C14 Laves phase KAg2 | DFT (r2SCAN) | DOS near EF (about ±0.4 eV): 0.291 states/eV per atom
YPtGa4 in #63, (110) slab, 12.2 Å thick film | DFT-PBEsol | DOS near EF (about ±0.2 eV): 0.393 states/eV per atom
ZrPt6Zn5 in #12, neutral Vac_Zn defect (site 1 of 3), 36 atoms per supercell | hybrid DFT (HSE06) (remark: doubtful) | DOS near EF (about ±0.4 eV): 0.201 states/eV per atom
Ba3ScRu2O9 in #164, Ca_Ba defect (site 1 of 2), 1 of 6 replaced | DFT (r2SCAN) (remark: doubtful: it includes the strain energy of another functional's geometry) | ΔE_sub: 0.55 eV
IrPt2B2 in C2/m, (100) surface, 12.1 Å film | optB86b-vdW (remark: doubtful: it includes the strain energy of another functional's geometry) | surface energy: 2.11 J/m2
LaScPd2Ga2, (10-10)-oriented film, around 12 angstroms thick, outermost gallium swapped out for aluminum | HISS | DOS near EF (about ±0.2 eV): 0.497 states/eV per atom
BaVRuO6 in #149, (11-20) slab, 5.1 Å thick film | DFT (r2SCAN) (remark: not the ground state) | maximum site-projected spin moment: 0.467 μB
Ge7Si9 in #8 | GFN1-xTB (tight binding) | calculated widest DOS gap near the Fermi level EF: 0.316 eV | calculated energy separation between the highest filled and lowest empty states: 0.316 eV
TiZr8 in #191 | BLYP | DOS near EF (about ±0.4 eV): 1.189 states/eV per atom
SnGe4SiN8 in I-4, In substituting for Ge, 1 in 8 | PBEsol+SOC | total magnetic moment per cell: 1 μB | maximum site-projected spin moment: 0.298 μB | largest absolute orbital contribution to an atom's magnetic moment: 0.000 μB
CsTl2NbTe3Se in Cm | hybrid DFT (HSE06) | E_mix (ref. CsTl2NbTe4 and CsTl2NbSe4, both I-42m): -2.327 meV per atom
TaNbMoAl9 in #8, neutral Vac_Al defect (next to 8 Al, 2 Nb and 2 Ta), 36 atoms per supercell | DFT (r2SCAN) | mean radial displacement of the defect's first coordination shell (positive outward): -0.033 Å | maximum host-atom displacement Δr_max: 0.104 Å